{"formula": "sodium bismuth sulfide Na5BiS4", "sg": "Immm", "xc": "r2SCAN+rVV10", "enthalpy of formation [eV atom⁻¹]": -1.07}
{"formula": "strontium technetium oxide Sr2TcO4", "sg": "I4/mmm", "xc": "r2SCAN", "theoretical bandgap [eV]": 1.48}
{"formula": "sodium disilicate (Na2Si2O5)", "sg": "Ccc2", "xc": "r2SCAN", "density ρ [g/cm3]": 2.46, "cohesive energy per atom [eV atom⁻¹]": 5.57, "measured": "Na2Si2O5 (monoclinic, P21/c): density = 2.6 g/cm³"}
{"formula": "zirconium iron antimonide ZrFeSb", "sg": "Pnma", "xc": "r2SCAN", "enthalpy of formation [eV atom⁻¹]": -0.43}